Calculated properties

hydroxylated m-ZrO₂(1̄11) surface (4.5 bridging OH/nm²), (2,4-dimethylpentadienyl)(ethylcyclopentadienyl)ruthenium adsorbed, 1.33 nm² cell / transition-state theory on rev-vdW-DF2//r2SCAN+rVV10 (remark: not checked against measurements) / Arrhenius activation energy of molecular desorption (250 °C): 0.73 eV / log10 of the rate constant of molecular desorption in s⁻¹ (150 °C): 9.4 / log10 of the rate constant of molecular desorption in s⁻¹ (250 °C): 11.1 / log10 of the rate constant of molecular desorption in s⁻¹ (350 °C): 12.2 / log10 of the rate constant of molecular desorption in s⁻¹ (450 °C): 13.0
amorphous MoO3 with 4.1 OH per nm² (a model of molybdenum's native oxide), carrying the product of Mo(cht)(CO)3 → Mo(cht)(CO)2* + CO, reaction Mo(cht)(CO)2* + H2 → MoH(cht)(CO)2* + H* (with that H on an atom that held the fragment), 1.46 nm² cell / optB88-vdW//r2SCAN+rVV10 (remark: not checked against measurements; a higher saddle may lie on the way; a lower path may exist; a spin crossing wasn't calculated; one patch of a glass that a learned potential made; the precursor's own reaction is doubtful; the reference surface relaxed to a lower form; the surface rearranged as it relaxed) / transition-state energy (relative to the separated reactants): 1.74 eV
a-Al₂O₃ with an OH site density of 7.2 sites/nm², reaction O-H* + RuO4 → O-RuO3(OH)*, 1.11 nm² cell, gas at 10 Pa / transition-state theory on optB88-vdW//r2SCAN+rVV10 (remark: r2SCAN+rVV10 missed its lab check on sticking probabilities; includes a surface proton's move; one patch of a glass that a learned potential made; the product can fall back, so it assumes a further step that takes 1 s; the slab has a lower form) / log10 of the net rate per site in s⁻¹, ignoring competing reactions (150 °C): -10.3 / log10 of the net rate per site in s⁻¹, ignoring competing reactions (250 °C): -11.0 / log10 of the net rate per site in s⁻¹, ignoring competing reactions (350 °C): -11.4 / log10 of the net rate per site in s⁻¹, ignoring competing reactions (450 °C): -11.7
W (110), bare, dimethylbis(methylcyclopentadienyl)hafnium adsorbed on a full inhibitor layer of butanethiol (bound by BuSH → C4H9S* + ½ H2; 6.1 per nm²), less one molecule per cell,, 1.48 nm² cell / transition-state theory on rev-vdW-DF2//r2SCAN+rVV10 (remark: not checked against measurements; the reference layer relaxed to a lower form; with estimated vibrations) / log10 of the rate constant of molecular desorption in s⁻¹ (150 °C): 12.8
bare TiN(100), bis(ethylcyclopentadienyl)ruthenium adsorbed on a full inhibitor layer of pentanenitrile (bound by BuCN → C5H8N* + ½ H2; 2.8 per nm²), 1.78 nm² cell / transition-state theory on r2SCAN+rVV10 (remark: not checked against measurements; with estimated vibrations) / Arrhenius activation energy of molecular desorption (250 °C): 0.75 eV / log10 of the prefactor of molecular desorption in s⁻¹ (250 °C): 18.2 / log10 of the rate constant of molecular desorption in s⁻¹ (150 °C): 9.3 / log10 of the rate constant of molecular desorption in s⁻¹ (250 °C): 11.0 / log10 of the rate constant of molecular desorption in s⁻¹ (350 °C): 12.2
native oxide on Co (wurtzite CoO(0001), 5.7 bridging OH nm⁻²) versus amorphous SiO₂ (4.1 OH nm⁻²), initial uptake of (cyclopentadienyl)tris(dimethylamido)hafnium with no inhibitor, precursor at 10 Pa / transition-state theory on rev-vdW-DF2//r2SCAN+rVV10 (no better than guessing on published processes) (remark: this method missed its lab check on sticking probabilities; first steps on ideal surfaces, not a film's selectivity; one patch of a glass that a learned potential made; the slab has a lower form; this approach missed its lab check on selectivity; this method nearly closes the oxide's gap; uptake on oxidised Co may be too high) / log10 of the uptake rate on oxidised Co over that on SiO2 (150 °C): 0.0 / log10 of the uptake rate on oxidised Co over that on SiO2 (250 °C): 0.0 / log10 of the uptake rate on oxidised Co over that on SiO2 (350 °C): 0.0
a-Si₃N₄ with 4.3 NH₂/nm² and 4.3 NH/nm², HfCl4 adsorbed on a full inhibitor layer of (3-aminopropyl)triethoxysilane (bound by APTES → SiC9H22NO3* + H*; 1.7 per nm²), 1.16 nm² cell, gas at 10 Pa / transition-state theory on ωB97M-V//r2SCAN+rVV10 (remark: not checked against measurements; one patch of a glass that a learned potential made; the reference layer relaxed to a lower form; the slab has a lower form; with estimated vibrations) / log10 of the equilibrium fractional coverage by the intact molecule, ignoring reactions (250 °C): 0.0
a-HfO₂ with an OH site density of 6.7 sites/nm², (cyclopentadienyl)tris(dimethylamido)hafnium adsorbed on a full inhibitor layer of 1,3-dimethylimidazol-2-ylidene (bound by IMe + H* → C5H9N2*; 0.8 per nm²), 1.19 nm² cell / transition-state theory on HSE06-D3(BJ)//r2SCAN+rVV10 (remark: not checked against measurements; it binds more strongly between the inhibitors; one patch of a glass that a learned potential made; with estimated vibrations) / log10 of the rate constant of molecular desorption in s⁻¹ (150 °C): 7.2 / log10 of the rate constant of molecular desorption in s⁻¹ (250 °C): 10.2 / log10 of the rate constant of molecular desorption in s⁻¹ (350 °C): 12.3
Cu (111), bare, bis(ethylcyclopentadienyl)ruthenium adsorbed on a full inhibitor layer of 1-hexene (bound by BuCHCH2 → C6H11* + ½ H2; 2.7 per nm²), less one molecule per cell,, 1.48 nm² cell / r2SCAN+rVV10 (remark: not checked against measurements; the inhibitors move aside, over an unknown barrier) / molecular adsorption energy (negative if bound): -1.24 eV
bare cubic TaN(100), distorted, reaction HfCp(OMe)3 → C8H13HfO3* + H* (by C-H scission, with the H going to the surface's N; HfCp(OMe)3 = (cyclopentadienyl)trimethoxohafnium), 1.54 nm² cell / RPBE//r2SCAN+rVV10 (remark: r2SCAN+rVV10 missed its lab check on barriers; a structure isn't fully relaxed; its electronic state is in doubt; the ideal slab's distortion is peculiar to this cell) / transition-state energy (relative to the separated reactants): 0.43 eV
amorphous Si₂N₂O substrate exposing 1.7 NH₂, 3.4 OH and 3.4 NH sites per square nanometer, reaction O-H* + Hf(MeCp)2Me(OMe) → O-Hf(MeCp)2Me* + MeOH (Hf(MeCp)2Me(OMe) = methoxo(methyl)bis(methylcyclopentadienyl)hafnium), 1.18 nm² cell / r2SCAN+rVV10 (remark: not checked against measurements; its edge-sharing tetrahedra may be unusually reactive; one patch of a glass that a learned potential made; the slab has a lower form) / reaction energy (from the separated reactants to the adsorbed products): -0.75 eV / reaction energy (from the separated reactants to the separated products): -0.61 eV / desorption energy of the gaseous product: 0.14 eV
Ru (0001), bare, reaction C3H7O* + H2O → iPrOH + OH* at a full inhibitor layer of isopropanol (bound by iPrOH → C3H7O* + ½ H2; 3.8 per nm²), 1.57 nm² cell, gas at 10 Pa / transition-state theory on r2SCAN+rVV10 (remark: this method missed its lab check on layers' densities and losses; a lower path may exist; a structure isn't fully relaxed; includes a rearrangement of the surface; the loss may only thin the layer) / log10 of the net rate per site in s⁻¹, ignoring competing reactions (150 °C): -0.8 / log10 of the net rate per site in s⁻¹, ignoring competing reactions (250 °C): 0.4 / log10 of the net rate per site in s⁻¹, ignoring competing reactions (350 °C): 0.7 / log10 of the net rate per site in s⁻¹, ignoring competing reactions (450 °C): 0.8
methylated amorphous SiO2 (a model of SiOCH), with 2.8 Si-CH3 and 1.4 OH per nm², carrying the product of O-H* + Mo(NMe2)4 → O-Mo(NMe2)3* + HNMe2, reaction Mo(NMe2)3* + H2 → MoH(NMe2)2* + HNMe2, 1.45 nm² cell / r2SCAN+rVV10 (remark: one patch of a glass that a learned potential made; the reference surface isn't in its lowest form; the reference surface relaxed to a lower form; the slab may have a lower form) / Bader charge of the reacting Mo atom at the transition state: 1.92 e / Bader charge of the reacting N atom at the transition state: -1.16 e
adsorbate-free (111) surface of CoSi₂ whose outermost trilayer is Si-Co-Si, MoCl5 adsorbed on a full inhibitor layer of (dimethylamino)trimethylsilane (bound by SiMe3(NMe2) → SiC5H14N* + H*; 2.7 per nm²), 1.10 nm² cell, gas at 10 Pa / transition-state theory on r2SCAN+rVV10 (remark: not checked against measurements; the adsorbed precursor is ionized, so this holds only at about one per cell; with estimated vibrations) / log10 of the equilibrium fractional coverage by the intact molecule, ignoring reactions (400 °C): -5.3
Rh (111), bare, reaction MoOCl4 → MoOCl3* + Cl*, 0.99 nm² cell, gas at 10 Pa / transition-state theory on rev-vdW-DF2//r2SCAN+rVV10 (remark: this method missed its lab check on sticking probabilities; a lower, reacted state exists; an upper limit; its electronic state is in doubt; no saddle was found; r2SCAN+rVV10's magnetism here may be an artefact) / log10 of the reaction probability per collision (250 °C): 0.0
Co (0001), bare, bis(ethylcyclopentadienyl)ruthenium adsorbed on a full inhibitor layer of butylphosphonic acid (bound by BuPO3H2 → PC4H10O3* + ½ H2; 5.4 per nm²), less one molecule per cell,, 1.47 nm² cell / r2SCAN+rVV10 (remark: not checked against measurements) / molecular adsorption energy (negative if bound): -0.60 eV
NH₂/H-terminated Si(100)-(2×1) (one of each per dimer, all NH₂ on the same side of the dimer row), HfCl4 adsorbed, 1.18 nm² cell / transition-state theory on optB88-vdW//r2SCAN+rVV10 (remark: not checked against measurements) / Arrhenius activation energy of molecular desorption (250 °C): 1.62 eV / log10 of the rate constant of molecular desorption in s⁻¹ (150 °C): -1.0 / log10 of the rate constant of molecular desorption in s⁻¹ (250 °C): 2.7 / log10 of the rate constant of molecular desorption in s⁻¹ (350 °C): 5.2 / log10 of the rate constant of molecular desorption in s⁻¹ (450 °C): 7.0
AlN(0001), with NH2 on three in four of the top Al atoms and NH3 on the rest, carrying the product of N-H* + Ru(acac)2(CO)2 → N-Ru(acac)(CO)2* + Hacac, H2 adsorbed, 1.00 nm² cell / r2SCAN+rVV10 (remark: not checked against measurements; the polar slab has an unscreened field; the precursor's own reaction is doubtful) / molecular adsorption energy (negative if bound): -0.08 eV
bare (110) face of NiAl, reaction [C4H9S]* + Ru(EtCp)2 → EtCp* + [C4H9S]Ru(EtCp) (Ru(EtCp)2 = bis(ethylcyclopentadienyl)ruthenium) at a full inhibitor layer of butanethiol (bound by BuSH → C4H9S* + ½ H2; 6.5 per nm²), less one molecule per cell,, 0.92 nm² cell, gas at 10 Pa / transition-state theory on optB88-vdW//r2SCAN+rVV10 (remark: not checked against measurements; a lower path may exist; an inhibitor lifts off the surface, over an unknown barrier; from a constrained structure, not a true saddle; the reference layer relaxed to a lower form; with estimated vibrations) / log10 of the rate constant of the reaction from the adsorbed state in s⁻¹ (250 °C): -45.2
MoOF₄-reacted amorphous WO₃ (4.1 OH/nm², tungsten native-oxide model), i.e. after O-H* + MoOF₄ → O-MoOF₃* + HF, H2 adsorbed, 1.46 nm² cell / optB88-vdW//r2SCAN+rVV10 (remark: not checked against measurements; one patch of a glass that a learned potential made; the precursor's own reaction is doubtful) / molecular adsorption energy (negative if bound): -0.18 eV
bare NiSi(010), in the setting Pnma, whose b is the shortest axis versus amorphous SiO2 with 4.1 OH per nm², initial uptake of tetrakis(ethylmethylamido)hafnium with no inhibitor, precursor at 10 Pa / transition-state theory on r2SCAN+rVV10 (no better than guessing on published processes) (remark: this method missed its lab check on sticking probabilities; first steps on ideal surfaces, not a film's selectivity; one patch of a glass that a learned potential made; the slab has a lower form; this approach missed its lab check on selectivity; uptake on NiSi(010) may be too high; uptake on SiO2 may be too high) / log10 of the uptake rate on NiSi(010) over that on SiO2 (150 °C): 0.0 / log10 of the uptake rate on NiSi(010) over that on SiO2 (250 °C): 0.0 / log10 of the uptake rate on NiSi(010) over that on SiO2 (350 °C): 0.0
H-terminated Si₀.₅Ge₀.₅(100)-(2×1) (one H per dimer atom), (cyclopentadienyl)tris(dimethylamido)hafnium adsorbed, 1.22 nm² cell, gas at 10 Pa / transition-state theory on ωB97M-V//r2SCAN+rVV10 (remark: not checked against measurements; one random arrangement of the alloy) / log10 of the equilibrium fractional coverage by the intact molecule, ignoring reactions (250 °C): -8.0
native cobalt oxide, modelled as wurtzite CoO(0001) with 5.7 bridging OH/nm², reaction C4H9O3P* + H* → C4H10 + O3P* at a full inhibitor layer of butylphosphonic acid (bound by BuPO3H2 → PC4H10O3* + H*; 2.8 per nm²), 1.40 nm² cell / r2SCAN+rVV10 (remark: this method missed its lab check on layers' densities and losses; a product that is written as adsorbed lies loose; other bonds change too) / reaction energy (to the adsorbed products): 1.95 eV / reaction energy (to the separated products): 2.42 eV / desorption energy of the gaseous product: 0.47 eV
bare Ru(0001) versus amorphous Si3N4 with 4.3 NH2 and 4.3 NH per nm², initial uptake of bis(hexafluoroacetylacetonato)copper with no inhibitor, precursor at 10 Pa / transition-state theory on r2SCAN+rVV10 (no better than guessing on published processes) (remark: this method missed its lab check on sticking probabilities; first steps on ideal surfaces, not a film's selectivity; one patch of a glass that a learned potential made; the slab has a lower form; this approach missed its lab check on selectivity; uptake on Ru(0001) may be too high; uptake on Si3N4 may be too low) / log10 of the uptake rate on Ru(0001) over that on Si3N4 (150 °C): 0.0 / log10 of the uptake rate on Ru(0001) over that on Si3N4 (350 °C): 4.9
Ta (110), bare, reaction [C6H5N]H* + HfCl4 → [C6H5N]HfCl3* + HCl at a full inhibitor layer of aniline (bound by aniline → C6H6N* + ½ H2; 2.4 per nm²), 1.23 nm² cell, gas at 10 Pa / transition-state theory on r2SCAN+rVV10 (remark: not checked against measurements; with estimated vibrations) / Arrhenius activation energy of the reaction from the adsorbed state (250 °C): 1.27 eV / log10 of the prefactor of the reaction from the adsorbed state in s⁻¹ (250 °C): 13.1 / log10 of the rate constant of the reaction from the adsorbed state in s⁻¹ (250 °C): 0.9 / log10 of the reaction probability per collision (250 °C): -8.0
bare (001) face of TiSi₂ in the C54 structure (Strukturbericht notation), reaction Hf(NMe2)4 → C8H23HfN4* + H* (by C-H scission; Hf(NMe2)4 = tetrakis(dimethylamido)hafnium) at a full inhibitor layer of butanal (bound by butanal → C4H7O* + H*; 3.8 per nm²), 1.57 nm² cell, gas at 10 Pa / transition-state theory on r2SCAN+rVV10 (remark: not checked against measurements; an unconfirmed saddle; the inhibitors move aside, over an unknown barrier; the slab has a lower form; with estimated vibrations) / Arrhenius activation energy of the reaction from the adsorbed state (250 °C): 0.90 eV / log10 of the rate constant of the reaction from the adsorbed state in s⁻¹ (250 °C): -0.6 / log10 of the reaction probability per collision (250 °C): -11.9
wurtzite-phase ZnO(0001) hydroxylated to a coverage of 5.6 bridge-bonded OH per nm², reaction HfCl4 → HfCl3* + Cl* at a full inhibitor layer of butanethiol (bound by BuSH + OH* → C4H9S* + H2O; 5.5 per nm²), 1.44 nm² cell / r2SCAN+rVV10 (remark: not checked against measurements; in the adsorbed product the ligand only bridges to the surface; other bonds change too; the polar slab has an unscreened field) / reaction energy (from the separated reactants to the adsorbed products): 1.60 eV
H-terminated 4H-SiC(0001) (one H per surface Si atom), reaction Si-H* + Ru(dmbd)(CO)3 → Si-Ru(CO)3(dmbd·H)* (Ru(dmbd)(CO)3 = tricarbonyl(2,3-dimethylbutadiene)ruthenium), 0.98 nm² cell, gas at 10 Pa / transition-state theory on rev-vdW-DF2//r2SCAN+rVV10 (remark: this method missed its lab check on sticking probabilities; on the hexagonally stacked one of this polytype's two terraces; the product can fall back, so it assumes a further step that takes 1 s; with estimated vibrations) / log10 of the net rate per site in s⁻¹, ignoring competing reactions (150 °C): -28.9 / log10 of the net rate per site in s⁻¹, ignoring competing reactions (250 °C): -25.9 / log10 of the net rate per site in s⁻¹, ignoring competing reactions (350 °C): -23.8 / log10 of the net rate per site in s⁻¹, ignoring competing reactions (450 °C): -22.3
Ru(0001) surface covered by disordered RuO₂ with 3.8 OH/nm² (Ru native-oxide model), bis(ethylcyclopentadienyl)ruthenium adsorbed on a full inhibitor layer of acetic acid (bound by AcOH + OH* → C2H3O2* + H2O; 3.8 per nm²), 1.57 nm² cell / transition-state theory on rev-vdW-DF2//r2SCAN+rVV10 (remark: not checked against measurements; its electronic state is in doubt; one patch of a glass that a learned potential made; with estimated vibrations) / Arrhenius activation energy of molecular desorption (250 °C): 0.81 eV / log10 of the rate constant of molecular desorption in s⁻¹ (150 °C): 8.5 / log10 of the rate constant of molecular desorption in s⁻¹ (250 °C): 10.4 / log10 of the rate constant of molecular desorption in s⁻¹ (350 °C): 11.6
uncovered Mo(110) versus amorphous HfO₂ with a surface density of 6.7 F per nm², initial uptake of MoO2Cl2 with no inhibitor, precursor at 10 Pa / transition-state theory on r2SCAN+rVV10 (no better than guessing on published processes) (remark: this method missed its lab check on sticking probabilities; first steps on ideal surfaces, not a film's selectivity; one patch of a glass that a learned potential made; the slab has a lower form; this approach missed its lab check on selectivity; uptake on Mo(110) may be too high) / log10 of the uptake rate on Mo(110) over that on fluorinated HfO2 (250 °C): 0.2